{"compound": "Al₂GaB₆", "space_group": "R3̄m", "method": "r2SCAN-L", "calculated Eg [eV]": 0.00}
{"compound": "Rb₄ZnP₂", "space_group": "R3̄m", "method": "HISS", "calculated Eg [eV]": 1.60}
{"compound": "YSnN₂", "space_group": "R3̄m", "method": "MS-PBEl", "cell volume per atom [Å³/atom]": 14.7}
{"compound": "SnSiO₄", "space_group": "I4̄", "method": "mBEEF", "calculated smallest valence-to-conduction band gap at the same k-point [eV]": 3.986}
{"compound": "H-phase Ti₂AlN", "system": "+2% [11̄00] uniaxial strain", "method": "MACE-MPA-0 (machine-learned potential)", "cell volume per atom [Å³/atom]": 13.4}
{"compound": "W₃Ta₈Mo", "space_group": "Immm", "method": "EAM (force field)", "cell volume per atom [Å³/atom]": 17.2}
{"compound": "W₄CuGa", "space_group": "I422", "method": "DFT (PBEsol)", "bulk modulus B0 [GPa]": 268}
{"compound": "Li4ZnN2", "space_group": "R-3m", "method": "PET-OMAD-S (machine-learned potential)", "softest optical mode frequency at q = 0 (negative if unstable) [cm-1]": 204.9, "average κL at 300 K [W/(m K)]": 5.989, "κph(300 K) perpendicular to the c axis [W/(m K)]": 5.091, "c-axis lattice thermal conductivity at 300 K [W/(m K)]": 7.784, "directionally averaged lattice thermal conductivity at 300 K without isotope scattering [W/(m K)]": 6.123}